Simulation summary

RPBE on r2SCAN geometries run on niobium disilicide (space group P6_222), Fe impurity, Δμi ≤ 0 and vacancy E_f ≥ 0 as the only bounds on the rich limits, no limits from other compounds (remark: the same calculation in r2SCAN missed its lab check; this route is in doubt) finished: equilibrium Ea for Nb-vacancy-assisted diffusion from the ground-state site, Nb-rich = 9.17 eV, equilibrium activation energy for diffusion by the Nb vacancy mechanism, relative to its most stable site (Si-rich limit) = 6.33 eV
RPBE on r2SCAN geometries run on NbN (space group P-6m2), dissolved Fe, rich limits set by the pure elements or spontaneous vacancies, ignoring other compounds (remark: the same calculation in r2SCAN missed its lab check) finished: equilibrium Ea for Nb-vacancy-assisted diffusion from the ground-state site, Nb-rich = 5.24 eV, equilibrium activation energy for diffusion by the N vacancy mechanism, relative to its most stable site (Nb-rich limit) = 6.08 eV, equilibrium activation energy for diffusion by the Nb vacancy mechanism, relative to its most stable site (N-rich limit) = 3.33 eV, equilibrium Ea for N-vacancy-assisted diffusion from the ground-state site, N-rich = 11.81 eV
RPBE on r2SCAN geometries run on Nb4N3 (space group I4/mmm), Si impurity, Δμi ≤ 0 and vacancy E_f ≥ 0 as the only bounds on the rich limits, no limits from other compounds (remark: the same calculation in r2SCAN missed its lab check) finished: equilibrium Ea for Nb-vacancy-assisted diffusion from the ground-state site, Nb-rich = 4.49 eV, equilibrium activation energy for diffusion by the Nb vacancy mechanism, relative to its most stable site (N-rich limit) = 3.03 eV